First-principles data

wolfram (Im-3m), solute element Ag at the (110)-oriented free surface, surface: vicinal (5 4 -1), unreconstructed, step direction: [1-11], terrace width: 11.6 Å, coverage: 1 Ag per 8.2 Å of step, site: step-attached adatom / PBEsol / height h above the ideal (unrelaxed) step edge: -0.01 angstrom / lateral position relative to the bulk-terminated step edge (lower-terrace side positive): 2.54 angstrom / d_min(Ag-W): 2.69 angstrom
metallic rhodium (Fm-3m), solute element In at the (111)-oriented free surface, unreconstructed stepped (332) surface, 12.3 Å wide terraces, close-packed B steps with triangular microfacets, decorated with one In adatom every 8.0 Å along the edge / PBEsol / height h above the ideal (unrelaxed) step edge: 0.06 angstrom / lateral position relative to the bulk-terminated step edge (lower-terrace side positive): 2.31 angstrom / d_min(In-Rh): 2.73 angstrom